Computed values

Task: estimate the ωB97M-V//ωB97X-D3(BJ) result for the gas-phase dissociative electron attachment e⁻ + Rh(allyl)(CO)3 → Rh(allyl)(CO)2⁻ + CO (remark: not checked against measurements).
Answer: thermochemical threshold energy at 0 K 0.03 eV

Q: What does hybrid DFT (HSE06) give for substitutional manganese on the gallium site in wurtzite GaN (charge -1, spin 5/2, about C3v symmetry, nucleus: Mn with 4 N at 2.07 to 2.08 Å, part of the defect and with the most spin) (remark: not checked against measurements)?
A: The quadrupole coupling eQVzz/h of ⁵⁵Mn is 0.95 MHz.

Q: What does CCSD(T)//ωB97X-D3(BJ) give for gaseous HN3 (name: hydrazoic acid)?
A: The vertical ionization energy is 10.79 eV and the adiabatic ionization energy is 10.67 eV.

Q: What does rev-vdW-DF2 give for CHCCHCCH on the (0001) surface of ruthenium?
A: The shortest bond from adsorbate C to surface Ru is 2.03 Å, the longest C-H bond length within the adsorbate is 1.10 Å and the longest C-C bond length within the adsorbate is 1.43 Å.

Q: What does PBEsol + transition-state theory with r2SCAN vibrations give for TiSi2 (Cmcm) (0.2 at.% excess Ti) (remark: the same calculation in r2SCAN missed its lab check on diffusion in compounds; leaves out a mechanism that could be faster; a lower path may exist)?
A: The Arrhenius activation energy at 300 °C of the net-transport (not tracer) diffusivity of Si (along c) is 0.57 eV, the log10 of the net-transport (not tracer) diffusivity of Si in cm²/s at 100 °C (along c) is -11.6, the log10 of the net-transport (not tracer) diffusivity of Si in cm²/s at 300 °C (along c) is -9.0 and the log10 of the net-transport (not tracer) diffusivity of Si in cm²/s at 400 °C (along c) is -8.2.

Q: What does LAK give for H interstitial in an amorphous Ta2O5 stack sandwiched between TiN(001) electrodes, with 5.2 more O atoms per nm² (at interface 1, 2.4 Å away from the last atomic plane of the electrode, 8.6×10¹³ cm⁻²) (remark: one site in one model)?
A: The number of Bader electrons that the electrode gains from the defect is 0.32 and the Bader charge of the H atom is 0.60 e.

Task: estimate the r2SCAN-D4/SMD//B3LYP-D4 with no outer waters result for the aqueous conversion of [SnCl2(H2O)4]²⁺ (octahedral, singlet) to [SnCl2(H2O)5]²⁺ (pentagonal bipyramidal, singlet) (water in the balanced reaction taken as liquid) (remark: not checked against measurements).
Answer: standard Gibbs energy change at 25 °C 9.3 kJ/mol

Task: estimate the DFT (r2SCAN) result for the embedded four-layer slab with cubic stacking on (0001) in BN (P6_3mc) (both interfaces combined).
Answer: expansion normal to the fault -0.077 Å and step in an electron's potential energy across the fault (going towards the cation face) -0.169 eV

Q: What does RPBE give for B at the coincidence interface of Mo(001) with TiN(001) (one solute atom per 0.79 nm², matched at 8:9 surface cells, rotated by 45°, TiN strained by -0.7% and -0.7%) (remark: the same calculation in r2SCAN missed its lab check; an idealized interface, with no sites tried inside the TiN)?
A: The Rice-Wang change in the work of separation per solute atom (negative if embrittling) (solute on the Mo fracture surface) is -0.38 eV.

Task: estimate the r2SCAN+rVV10 on r2SCAN geometries result for a single interstitial Al atom in a-SiOCN:H with 11% H (charge state 0, averaged over the lowest-energy site in each cell) (remark: not checked against measurements; the glass is a bond-switching model).
Answer: solution energy (against bulk Al) 0.76 eV and solution energy (against a free Al atom) -2.98 eV

Q: What does G₀W₀@r2SCAN + r2SCAN+rVV10 relaxation energies give for interstitial Ni in 2H-WSe2 (P63/mmc) (remark: a lower state may be missing; less sure for a partly filled d or f shell; not converged with the cell's size; not checked against measurements)?
A: The transition level above valence band (+1/0) is 0.11 eV.

Q: What does r2SCAN on r2SCAN+rVV10 geometries give for a Cl atom (in Cl3MoO; bonded to Mo) of reacted MoOCl4 (split into Cl3MoO (on Ni and Si) and Cl (on Si)) on clean NiSi(010) (Pnma setting, b the shortest axis) (at a coverage of 0.89/nm²) (remark: the thin slab distorts; the surface is metastable, as it has a lower form; other products may be lower)?
A: The Bader charge of Cl (ground state) is -0.46 e, the Bader charge of Cl (with the core hole, counting its charge) is 0.03 e and the adsorbate's gain of Bader electrons with the core hole (which overstates the charge transfer) is 0.83.

Task: estimate the r2SCAN+rVV10 result for the reaction Si-O + HBr → Si-Br + H-O of one molecule with one Si-O bond in OSG network (SiCOH) of composition Si22C22O33H66 with as many CH3 groups as silicon atoms (representative scissile bond of 1.63 Å, attacked Si center bearing 3 O and 1 C, departing O 2-fold coordinated by Si with a bond angle of 133°) (remark: not checked against measurements; the glass is a bond-switching model).
Answer: energy of the molecule beside the bond before it reacts (relative to the free gas and the empty glass) 0.03 eV

Task: estimate the DD-r2SCAN result for a complex of a missing hafnium atom and a missing oxygen atom in HfO2 (Pca2_1) (energetically preferred configuration in each charge state) (remark: not checked against measurements).
Answer: lowest principal value of the elastic dipole (positive if it expands the crystal) (charge -2, Fermi level at the valence band top) 2.2 eV, middle principal value of the elastic dipole (positive if it expands the crystal) (charge -2, Fermi level at the valence band top) 8.5 eV and highest principal value of the elastic dipole (positive if it expands the crystal) (charge -2, Fermi level at the valence band top) 15.7 eV

Task: estimate the DFT (r2SCAN) result for an O atom (bonded to 1 In and 2 Ga; 3.95 Å from the defect) at interstitial H (charge +1; as a hydroxyl; nearest metals Zn at 2.5 Å, Ga at 2.5 Å, In at 2.6 Å, In at 3.4 Å and In at 3.4 Å) in InGaZnO4 with an amorphous structure (remark: such values missed their lab check; a learned potential made the glass).
Answer: quadrupole coupling C_Q of ¹⁷O 5.30 MHz and field-gradient asymmetry η 0.49

Q: What does RPBE//rev-vdW-DF2 give for SiClI adsorbed on Si-terminated NiSi2(111) (remark: the same calculation in rev-vdW-DF2 missed its lab check; some starts fell apart, so it may be short-lived)?
A: The formation energy (against HCl(g), SiH4(g), HI(g) and H2(g)) is -1.29 eV.

Q: What does ωB97M-V//ωB97X-D3(BJ) give for dissociative ionization of gaseous C2H6 into C2H5 + H⁺ + 2 e⁻ by electron impact (parent molecule: ethane)?
A: The thermochemical threshold energy at 0 K is 17.72 eV.

Q: What does r2SCAN+rVV10 give for initially bare diamond(100), with symmetric dimers (2×1), after adsorbing 15.8 H per nm² (1.01 nm² cell) (remark: r2SCAN+rVV10's magnetism here may be an artefact; this method missed its lab check on level shifts)?
A: The shift of the vacuum level from the unmodified surface (against the potential deep in the slab) is -2.62 eV.

Task: estimate the DFT (PBEsol) result for the [11-2]-oriented open step edge on the (111) face of Al3Sc (L12 structure, unreconstructed, one layer high, from the vicinal (132) surface with terraces 5.8 Å wide, lowest-energy edge termination in PBEsol at midway chemical potentials, whose least coordinated atom is Sc with 6 neighbours, with 0.33 more Sc atoms per period than the crystal and its terraces would have) (remark: such dipoles came out smaller than the few measured ones).
Answer: step dipole moment per period (positive if it lowers the work function) 1.345 D

Q: What does BEEF-vdW on rescaled rev-vdW-DF2 geometries give for substitutional Pt at a site 4.5 Å below the Pd(111) surface (remark: the same calculation in rev-vdW-DF2 missed its lab check on pure metals)?
A: The substitution energy (Pt taken from solid Pt, Pd returned to solid Pd) is -0.07 eV.

Task: estimate the r2SCAN on HSE06 geometries result for a complex of arsenic on a lattice site and a vacancy in Si-I (charge 0, spin 1/2, about Cs symmetry, nucleus: Si with 3 Si at 2.34 Å, with the most spin) (remark: the isotropic part lacks core polarization).
Answer: isotropic ²⁹Si hyperfine coupling a -341 MHz and axial ²⁹Si hyperfine coupling b (A∥ = a + 2b) -56.1 MHz

Task: estimate the rev-vdW-DF2 result for Ta((CH3)3CN)(N(CH3)2)2(NH) adsorbed on N-terminated ε-TaN(10-11).
Answer: longest C-N bond length within the adsorbate 1.49 Å

Task: estimate the r2SCAN-D4//PBE0-D3(BJ) result for the gas-phase reaction GaBr3 + H2S → GaBr2(SH) + HBr (remark: not checked against measurements).
Answer: reaction enthalpy at 298 K 26.9 kJ/mol

Task: estimate the RPBE ΔSCF on r2SCAN+rVV10 geometries result for a C atom (bonded to 2 C and N) of intact adsorbed aniline on clean Si-Co-Si trilayer-terminated CoSi2(111) (at a coverage of 0.91/nm²) (remark: its lab check passed, but had no case like this).
Answer: core-level C 1s binding energy (from the Fermi level, calibrated to one measured line) 285.69 eV

Q: What does ωB97M-V//ωB97X-D3(BJ) give for the breakup of the free C3F3⁻ ion into separated CF2 and C2F⁻ fragments (parent molecule: trifluoropropargyl radical) (remark: not checked against measurements)?
A: The dissociation energy at 0 K is 2.93 eV.

Task: estimate the hybrid DFT (HSE06) result for substitutional tantalum on the germanium site in GeSi3 (P-4m2) (ordered phase of the alloy) (remark: this method missed its lab check on levels).
Answer: zero phonon line (hole capture at charge -1) 0.66 eV, relaxation energy (hole capture at charge -1) 0.05 eV, emission peak if radiative (hole capture at charge -1) 0.61 eV and emission width at 300 K (hole capture at charge -1) 0.11 eV

Q: What does ωB97M-V//ωB97X-D3(BJ) give for the gas-phase dissociative ionization e⁻ + MoCpH2 → MoH2⁺ (rearranged) + Cp + 2 e⁻ (remark: not checked against measurements)?
A: The thermochemical threshold energy at 0 K is 10.49 eV.

Task: estimate the scalar-relativistic LDA result for an isolated pair of neutral Cl and Pt atoms (lowest electronic state found, relative to the separate atoms) (remark: not checked against measurements; lacks spin-orbit coupling, which matters here).
Answer: interaction energy (1.6 Å apart) 1.964 eV, interaction energy (1.8 Å apart) -3.005 eV and interaction energy (2 Å apart) -4.429 eV

Task: estimate the r2SCAN with HSE06 band edges result for an interstitial nitrogen atom in wurtzite ZnO (P6_3mc) (μ_i = μ_i(pure element) for every species) (remark: a lower state may be missing; not checked against measurements).
Answer: formation energy with Fermi level in mid gap 3.58 eV and most stable charge with Fermi level in mid gap 1 e

Q: What does transition-state theory with Eckart tunneling on ωB97M-V//ωB97X-D3(BJ) give for the vapor-phase conversion of CoCl2 into CoH(SiH3)Cl2 via SiH4 oxidative addition (remark: this method missed its lab check on rates; a lower saddle may exist; part of the path wasn't followed, so the barrier may be higher; needs a change of spin, so may be far slower; may be far slower at low pressure; a path in another spin may be far faster)?
A: The log10 of the rate constant in cm³ molecule⁻¹ s⁻¹ (100 °C, sextet path, high-pressure limit) is -69.6, the log10 of the rate constant in cm³ molecule⁻¹ s⁻¹ (200 °C, sextet path, high-pressure limit) is -57.3, the log10 of the rate constant in cm³ molecule⁻¹ s⁻¹ (300 °C, sextet path, high-pressure limit) is -49.2 and the log10 of the rate constant in cm³ molecule⁻¹ s⁻¹ (400 °C, sextet path, high-pressure limit) is -43.4.

Task: estimate the DFT (PBEsol) result for sulfur on W sites in the tetragonal WSi2(110) / N-terminated TiN(111) coincidence interface (Γ = 1/0.71 atoms/nm², 4:9 interface supercell, twisted by 0.2°, TiN lattice strained 1.2% and 0.4%) (remark: the same calculation in r2SCAN missed its lab check; an idealized interface, with no sites tried inside the TiN; a lower, rearranged form isn't counted).
Answer: Rice-Wang change in the work of separation per solute atom (negative if embrittling) (solute on the WSi2 fracture surface) -4.08 eV

Q: What does binary-encounter-Bethe (BEB) theory on Hartree-Fock orbitals with an ωB97M-V threshold give for gaseous AlMe2(iBu) (name: isobutyldimethylaluminium) (remark: not checked against measurements)?
A: The total electron-impact ionization cross section at 10 eV is 0.148 Å², the total electron-impact ionization cross section at 12 eV is 0.672 Å², the total electron-impact ionization cross section at 15 eV is 2.39 Å², the total electron-impact ionization cross section at 20 eV is 7.11 Å², the total electron-impact ionization cross section at 30 eV is 13.7 Å² and the total electron-impact ionization cross section at 50 eV is 19.0 Å².